DFT results

[r2SCAN] NbGaAl2 in I4/mmm: mass per unit volume = 5.70 g/cm^3, E_coh per atom = 4.58 eV/atom, D(E_F) = 0.088 per eV per atom
[r2SCAN+rVV10] NaYF4 (sodium yttrium fluoride) in P3: mass per unit volume = 4.39 g/cm^3, decomposition energy (negative if stable) = -35 meV atom⁻¹, E_coh per atom = 5.56 eV/atom; vs experiment: NaYF4 (β, fluorite structure, Fm-3m): density = 3.87 g/cm³ (298 K)
[r2SCAN+rVV10] MgSnN2 (magnesium tin nitride) in Pmc21: mass per unit volume = 5.15 g/cm^3, E_coh per atom = 4.27 eV/atom
[r2SCAN] Mo2Al in I4/mmm: mass per unit volume = 7.85 g/cm^3, E_coh per atom = 5.12 eV/atom, D(E_F) = 0.88 per eV per atom
[r2SCAN+rVV10] AlO(OH) in R3m: mass per unit volume = 3.19 g/cm^3, decomposition energy (negative if stable) = 28 meV atom⁻¹, E_coh per atom = 5.47 eV/atom; vs experiment: AlO(OH) (diaspore, Pnma): density = 3.4 g/cm³
[r2SCAN] Al2UO6 in C2/m: mass per unit volume = 6.70 g/cm^3, decomposition energy (negative if stable) = 26 meV atom⁻¹, E_coh per atom = 6.55 eV/atom
[r2SCAN] Sr3Ga2TiO8 in Pc: mass per unit volume = 5.34 g/cm^3, decomposition energy (negative if stable) = 27 meV atom⁻¹, E_coh per atom = 5.63 eV/atom
[r2SCAN+rVV10] LaY2IrI3 in P21/m: mass per unit volume = 6.43 g/cm^3, E_coh per atom = 4.90 eV/atom, D(E_F) = 0.456 per eV per atom
[r2SCAN+rVV10] YH2Br in R-3m: mass per unit volume = 4.55 g/cm^3, decomposition energy (negative if stable) = -17 meV atom⁻¹, E_coh per atom = 3.89 eV/atom
[PBEsol] LiCo2Si in Fm-3m: mass per unit volume = 6.45 g/cm^3, D(E_F) = 0.46 per eV per atom
[r2SCAN+rVV10] RbZr2Pd2As3 in P-4m2: mass per unit volume = 6.18 g/cm^3, E_coh per atom = 4.70 eV/atom, D(E_F) = 0.113 per eV per atom
[r2SCAN] Tl4GeO4 in P-421c: mass per unit volume = 8.42 g/cm^3, E_coh per atom = 3.69 eV/atom